DFT results

crystal  symmetry  system  functional  E_surf [J m-2]
RhSn  Pm-3m  (111) slab  r²SCAN+rVV10  0.93
HoIrGa  Pnma  (101) surface  r²SCAN  1.47
Ir2BeB2  I4/mmm  (103) surface  PBE  2.11
YScAu2  Fm-3m  (111) slab  r²SCAN+rVV10  1.44
Hf4NS  P-6m2  (0001) slab, alternative termination  r²SCAN  1.44
InSbO4  P2/c  (010) slab  r²SCAN+rVV10  1.37
SrHf2Pd2  I4/mmm  (001) slab, alternative termination  r²SCAN  1.29
Yb8Si11  Imm2  (015) surface  r²SCAN+rVV10  1.33
δ-Ni2Si  -  (102) slab, spin-restricted  r²SCAN  2.17
YbPt2Si2  I4/mmm  (101) slab  r²SCAN  1.29
CsNb2Se4  Pmm2  (001) slab, alternative termination  r²SCAN  0.75
Mo2N  I41/amd  (001) slab  r²SCAN  1.96